First-principles data

| Crystal | System | Functional | Remark | Apparent activation energy relative to the gas-phase reactant [eV] | Change in apparent activation energy relative to the clean surface, both measured from the gas phase [eV] |
|---|---|---|---|---|---|
| SiF$_{4}$* dissociation to SiF$_{3}$* + F* on Si/Ir(211) with 16.4 Si atoms/nm² | A = 1.09 nm² | optB88-vdW//rev-vdW-DF2 | the same calculation in rev-vdW-DF2 missed its lab check on clean surfaces' barriers; the layer is metastable | 0.41 | -0.01 |